First-principles data

1. Mg2Sc3GaO8 (space group Cm, monoclinic), neutral V_Mg defect (site 2 of 2), 28-atom supercell: HSE06 calculated largest gap near EF 2.988 eV, calculated HOMO-LUMO energy gap ΔEHL 1.349 eV, cell spin magnetic moment 2 Bohr magnetons, largest local magnetic moment (spin contribution) 0.623 Bohr magnetons
2. CdHg2Te3 (space group F222): r²SCAN formation energy -0.1 eV/atom
3. TiMnS4 (space group P2/m), sheet, 2 layers: PBEsol+SOC N(E) within ~0.2 eV of EF 0.216 states/eV per atom, largest local magnetic moment (spin contribution) 2.757 Bohr magnetons, maximum absolute site-resolved orbital moment m_orb 0.004 Bohr magnetons
4. AgInSe2 (space group Pna21), (100) surface, 11.0 Å film: optB88-vdW (remark: doubtful: it includes the strain energy of another functional's geometry) surface energy γ 0.4 J/m2
5. V3Ni2 (space group I4/mmm, tetragonal), (1 1 0) surface, 3.5-Å-thick slab: BLYP electron work function 3.4 eV
6. Cr4GeC2As (space group P-6m2): PET-OMat-S (machine-learned potential) (remark: without LO-TO splitting) top zone-centre optical mode 642 cm^-1
7. double perovskite Ca2AlTaO6, (0 1 0) surface, 5.4-Å-thick slab: SevenNet-l3i5 (machine-learned potential) surface energy γ 1.1 J/m2
8. Cd4HgS4Te (space group Cm, monoclinic): HSE06 formation energy -0.6 eV/atom
9. PdZn5 (space group P-62m, hexagonal), neutral V_Zn defect (next to 2 Pd and 10 Zn), supercell size: 36 atoms, chemical potential limit: Pd-rich: PBEsol defect formation energy 0.6 eV
10. LaPdGaN (space group P4/nmm, tetragonal), neutral V_Ga defect, 32-atom supercell, referenced to the pure elements: SevenNet-l3i5 (machine-learned potential) defect formation energy 1.5 eV
11. AlB3N2P2 (space group Cm), sheet, 2 layers: r2SCAN+D3(BJ) calculated minimum direct energy gap 2.400 eV
12. Ba2SrAg6 (space group P-31m, trigonal), neutral V_Ag defect, 27-atom supercell: r2SCAN+SOC N(E) within ~0.4 eV of EF 0.414 states/eV per atom